When a Sn-for-Ga substitution in GaAl<sub>3</sub>P<sub>2</sub>As<sub>2</sub> [Pm] (1-in-4 replacement) is calculated with DFT-r2SCAN, the cell parameter a is 6.862 Å, the b lattice parameter is 3.954 Å, the unit-cell edge length c is 6.855 Å, the mean dopant–neighbour distance over the 4 closest atoms is 2.588 Å and the relative change in volume per atom is 1.576 %.
When ordered W<sub>0.5</sub>Mo<sub>0.5</sub>Te<sub>2</sub> [P-6m2] is calculated with rev-vdW-DF2, the cell parameter a is 3.535 Å and the unit-cell edge length c is 14.11 Å.
When Bi substituting for Se (site 1 of 3) in WMoSe3Te [P3m1] (1 in 12) is calculated with PBE+D3(BJ), the cell parameter a is 3.342 Å, the unit-cell edge length c is 13.12 Å, the mean dopant–neighbour distance over the 3 closest atoms is 2.866 Å and the relative change in volume per atom is 1.471 %.
We ran DFT-r2SCAN on a C-for-N substitution in TaN [P6<sub>3</sub>/mmc] (1-in-18 replacement) and found that its cell parameter a is 2.960 Å, its unit-cell edge length c is 5.621 Å, its mean dopant–neighbour distance over the 6 closest atoms is 2.198 Å and its relative change in volume per atom is 0.179 %.
We ran DFT-PBE on Bi substituting for Sn in SnSi3C4 [R3m] (1 in 4) and found that its cell parameter a is 3.228 Å, its unit-cell edge length c is 32.09 Å, its mean dopant–neighbour distance over the 4 closest atoms is 2.210 Å and its relative change in volume per atom is 1.119 %.
When Si<sub>2</sub>CGe [R3m] is calculated with DFT-PBEsol, the cell parameter a is 3.403 Å and the unit-cell edge length c is 35.84 Å.
When a N-for-O substitution (site 3 of 3) in Pb<sub>2</sub>ZrGeO<sub>6</sub> [I4mm] (16.7% N-doped) is calculated with DFT-PBEsol, the cell parameter a is 5.403 Å, the unit-cell edge length c is 9.235 Å, the mean dopant–neighbour distance over the 2 closest atoms is 2.257 Å and the relative change in volume per atom is 6.732 %.
When MgZn3O4 [Cm] is calculated with DFT-PBEsol, the cell parameter a is 11.79 Å, the b lattice parameter is 3.250 Å, the unit-cell edge length c is 5.601 Å, the density is 5.003 g cm⁻³, the average nearest-neighbour interatomic distance is 1.967 Å and the conventional-cell β is 118.4 deg.